transition-state theory on r2SCAN+rVV10 (no better than guessing on published processes) predicts that the initial uptake of (2,4-dimethylpentadienyl)(ethylcyclopentadienyl)ruthenium after the inhibitor butanal (100 Pa; a full layer wherever it stays) on clean Ru(0001) compared with amorphous SiO₂ with an OH density of 4.1 nm⁻² (precursor at 10 Pa) (remark: this method missed its lab check on sticking probabilities; first steps on ideal surfaces, not a film's selectivity; one patch of a glass that a learned potential made; the limits are for a further step that takes 1 s or no time; the slab has a lower form; this approach missed its lab check on selectivity; uptake on Ru(0001) may be too high; uptake on SiO2 is rough) has a lower limit of log10 of the uptake-rate ratio Ru(0001)/SiO₂ at 150 °C of -10.9 and an upper bound on log10 of the uptake-rate ratio, Ru(0001) to SiO₂, at 150 °C of -3.2.